First-principles data

amorphous indium gallium oxide with an atomic In:Ga ratio of 1:2, O atom (bonded to 2 In and 2 Ga at 1.86 to 2.55 Å), defect-free, quenched sample 8 by DFT-r2SCAN (remark: such values missed their lab check; a learned potential made the glass) => quadrupole coupling C_Q of ¹⁷O 4.06 MHz, field-gradient asymmetry η 0.11